Computed values

- V3Mn3Sn2 (space group Pm), +2% uniaxial strain along [010]: MACE-MPA-0 (machine-learned potential) energy relative to the unstrained cell 2.725 meV/atom, uniaxial stress, positive in tension 2.901 GPa
- trigonal ordered W₀.₅Mo₀.₅S₂ (space group P3̄m1, No. 164), (0001) plane strained biaxially by -2%: DFT-LDA energy relative to the unstrained cell 14.20 meV/atom, mean in-plane stress, positive in tension -6.905 GPa
- monoclinic Cs₄LiAgV₂O₈ (space group Cm, No. 8), +3% strain along [100], no Poisson relaxation: GGA-PBEsol energy relative to the unstrained cell 1.676 meV/atom, uniaxial stress, positive in tension 1.102 GPa
- In2GaYN4 (space group Pm), -2% uniaxial strain along [001]: SevenNet-l3i5 (machine-learned potential) energy relative to the unstrained cell 2.505 meV/atom, uniaxial stress, positive in tension -2.560 GPa
- monoclinic TaNb₃As₂P₂ (space group Cm, No. 8), +1.6% strain along [100], no Poisson relaxation: GGA-PBE energy relative to the unstrained cell 3.185 meV/atom, uniaxial stress, positive in tension 3.980 GPa
- Cd3SSe2 (space group R3), +2% biaxial strain in the (0001) plane: Stillinger-Weber (force field) energy relative to the unstrained cell 7.897 meV/atom, mean in-plane stress, positive in tension 2.296 GPa
- A-type Lu₂O₃, (0001) plane strained biaxially by -1.5%: GGA-PBEsol energy relative to the unstrained cell 5.848 meV/atom, mean in-plane stress, positive in tension -4.799 GPa
- zinc-blende AlP (space group F4̄3m, No. 216), ε_biax = +3% in the (111) plane, all other strains zero: PET-OMat-S (machine-learned potential) energy relative to the unstrained cell 22.69 meV/atom, mean in-plane stress, positive in tension 5.425 GPa